Calculated properties

C12H12N2O4 in P-1 / r²SCAN+SOC / spin splitting of the valence band: 0.00 meV / valence-band spin-splitting constant: 0.00 eV Å / spin splitting ΔCB: 0.00 meV / spin-splitting coefficient αCB: 0.00 eV Å
Tl3HgZn2F9 in P-3m1 / r²SCAN+SOC / spin splitting of the valence band: 0.00 meV / valence-band spin-splitting constant: 0.00 eV Å / spin splitting ΔCB: 0.00 meV / spin-splitting coefficient αCB: 0.00 eV Å
SbF3 in Imm2 / r²SCAN+SOC / spin splitting of the valence band: 10 meV / spin splitting ΔCB: 130 meV / spin-splitting coefficient αCB: 0.47 eV Å
Ac(CN2)F in Cmcm / r²SCAN+SOC / spin splitting of the valence band: 0.00 meV / valence-band spin-splitting constant: 0.00 eV Å / spin splitting ΔCB: 0.00 meV / spin-splitting coefficient αCB: 0.00 eV Å